Computed values

Cd₂Ni₃O₈ (space group C2/m) / r²SCAN+U+rVV10 / density 6.35 g/cm³ / energy above competing phases 42 meV/atom
BeB2O4 (space group I-4) / r²SCAN / density 3.25 g/cm³ / energy above competing phases 62 meV/atom / cohesive energy 6.58 eV/atom
orthorhombic bismuth chromite / r²SCAN+U / density 8.80 g/cm³ / energy above competing phases 20 meV/atom [experiment: BiCrO3 (perovskite, C2/c): density 8.715 g/cm³ (from unit-cell volume)]
TlSbO2 (space group C2/c) / r²SCAN / density 6.75 g/cm³ / energy above competing phases 6 meV/atom / cohesive energy 3.77 eV/atom